At the Boltzmann equation in the hybrid HSE06 level, MgZn₄Te₅ [No. 156] shows a lattice thermal conductivity anisotropy ratio κ_max/κ_min at 300 K (BTE, HSE06) of 1.57, a κL along the lowest-κL direction (HSE06, 300 K) of 7.40 W/mK, a HSE06 mean relative line width of the phonon modes at 300 K from the Peierls-Boltzmann equation of 1.00 % and a HSE06-BTE ⟨κl⟩ at 300 K of 10.20 W/mK.

According to r2SCAN+rVV10, ThGeTe [No. 139] has a spectral width of the transparent region above the lowest plasmon frequency of 0.00 eV, an energy width of the hyperbolic regime of 0.64 eV, a C* of 9, a CIE 1976 lightness (L*) of 68.8, an a* (CIE 1976 L*a*b*) of -2 and a CIELAB b* of -9.

According to G₀W₀@r2SCAN, SrIrIn₂ [No. 63] has an inelastic lifetime τ of 2 eV electrons in the G0W0 approximation of 7.3 fs, a G0W0 electron inelastic scattering length at 2 eV of 3.9 nm, a G0W0 electron inelastic scattering length at 5 eV of 1.0 nm, a G0W0 quasiparticle lifetime of holes 2 eV below the Fermi level of 5.0 fs and a hot-hole inelastic mean free path λh at 2 eV from one-shot GW of 0.8 nm.

According to r2SCAN, Sr3Ga2P4 [C2/c] has a shear modulus of 32 GPa and an elastic modulus (E) of 79 GPa.

According to PBEsol, Th₂NiC₂ [No. 139] has an Allen–Dynes logarithmic average frequency of 28.6 meV and a twice the first moment of the Eliashberg function α²F(ω) of 367 meV².

At the r2SCAN level, RbAg₃Al₂ [No. 191] shows a formation energy of 0.04 eV atom⁻¹.

According to r2SCAN, the Zr₃Al₂O (201) surface [No. 127] has a surface formation energy of 1.25 J/m^2.

At the r2SCAN+rVV10 level, the Sc₃Pd₄Ge₄ (121) surface [No. 71] shows a surface formation energy of 1.46 J/m^2.

At the r2SCAN+rVV10 level, Ti3GeO8 [C222] shows a crystal density of 4.29 g cm⁻³, an energy above the lowest-energy combination of other phases of 39 meV per atom and a cohesive energy (E_coh) of 6.44 eV atom⁻¹.

At the r2SCAN level, Heusler Cu2HfAl [Fm-3m] shows a cell volume per atom of 14.6 A^3/atom.

At the rev-vdW-DF2 level, Ge₂As₂Te₅ [No. 164] shows a formation energy of -0.04 eV atom⁻¹.

According to BSE on r2SCAN, PbPdF₄ [No. 140] has a F K-edge linear dichroism of 0.77 Mb and a BSE depth of the lowest-energy F K-edge XAS peak below the CBM of 2.6 eV.

At the r2SCAN level, Y₅SiS₄ [No. 87] shows a r.m.s. velocity on the Fermi surface of 7.70 10⁵ m/s, a plasma frequency for light polarized along a of 4.62 eV, an ωp,b of 4.62 eV and an unscreened plasma frequency along c of 5.28 eV.

At the r2SCAN level, Bi₂MoO₆ [No. 29] (gap: HSE06, wavelength: 589, thickness: 500) shows a calculated Kane energy EP of the lowest direct interband transition of 0.01 eV.

At the r2SCAN level, the LiRuF₆ (112̄6) surface [No. 148] shows a surface formation energy of 0.21 J/m^2.

At the the bands' velocities (r2SCAN, with PBEsol's spin-orbit correction) level, CaAu₄Cd₂ [No. 139] shows a ħω_p (r²SCAN) of 5.26 eV.